Simulation summary

crystal; symmetry; system; theory; remark; result
MoNi2; I4/mmm; (001) surface, 5.4 Å film; DFT (LDA); -; density of states within about 0.2 eV of the Fermi level 1.018 states/eV per atom
InSb2Se; P-1; (010) surface, 14.0 Å film; hybrid DFT (HSE06); -; electron affinity 3.79 eV
TaNb6MoC4; P3m1; neutral C monovacancy (site 2 of 4), 48-atom supercell, elemental reference states; hybrid DFT (HSE06); doubtful: it includes the strain energy of another functional's geometry; defect formation energy 3.54 eV
AgPbI3; Cmc21; sheet, 1 ML; HSE06+D3(BJ); -; ionization energy 6.91 eV
Zr2Ni2Au; P4/mbm; -; r²SCAN+SOC; -; density of states within about 0.4 eV of the Fermi level 0.657 states/eV per atom
BaSrMgAs2; Cmc21; -; DFT-PBEsol; -; bulk modulus 40 GPa
HfZr3Pd2; P4mm; -; hybrid DFT (HSE06); -; "elastic constant C33 158.7 GPa; elastic constant C44 65.52 GPa; Poisson's ratio (Hill average) 0.313; longitudinal speed of sound in a polycrystal 4.730 km/s; transverse speed of sound in a polycrystal 2.467 km/s; elastic Debye temperature 303.4 K"
BaCuPS4; I-4; -; DFT-PBEsol; doubtful; hole mass (harmonic mean over directions) 3.288 m_e
MgNi2Cu3; R-3m; -; MACE-MPA-0 (machine-learned potential); -; energy of formation -0.02 eV/atom
KYIn2I6; R3; neutral Y on the In site (site 1 of 2), 30-atom supercell, elemental reference states; hybrid DFT (HSE06); -; defect formation energy -0.05 eV
NbMo3As6; Cm; neutral Nb-on-As antisite (site 6 of 6), 30-atom cell; hybrid DFT (HSE06); -; density of states within about 0.4 eV of the Fermi level 0.351 states/eV per atom
Ti2TaNbC2; P3m1; neutral Nb monovacancy (site 1 of 2), 48-atom supercell, elemental reference states; DFT-PBEsol; -; defect formation energy 5.33 eV